Simulation summary

r²SCAN run on BaCaMg₂Au₄ (space group #166) finished: Drude plasma frequency = 4.88 eV, Fermi velocity vF (rms) = 6.98 ×10⁵ m/s, bulk resistivity × electron mean free path = 15.6 ×10⁻¹⁶ Ω m², ωp,min = 2.88 eV, highest plasma frequency ωp in any direction = 5.62 eV, ρλ product along the best axis = 12.2 ×10⁻¹⁶ Ω m²